Computed values

Compound & Symmetry & Functional & Formation enthalpy [eV/atom] \\
\hline
CuAg$_8$Zn$_2$ & C2/m & DFT (r2SCAN) & 0.02 \\
BaHgBr$_4$ & I4$_1$/a & r²SCAN+rVV10 & -1.51 \\
KMg4AsP2 & P4/mmm & DFT (r2SCAN) & -0.78 \\
Y$_6$IrSe$_3$S$_2$ & C2/m & DFT (r2SCAN) & -1.94 \\
rubidium tetrachlorogallate (RbGaCl$_4$) & Pnma & r²SCAN+rVV10 & -1.81 \\
BaCr$_2$H$_6$ & Cmmm & DFT (r2SCAN) & -0.28 \\
PuGa$_4$ & Imma & DFT (r2SCAN) & -0.38 \\
TbPd2Ge & Pnma & DFT (r2SCAN) & -0.95 \\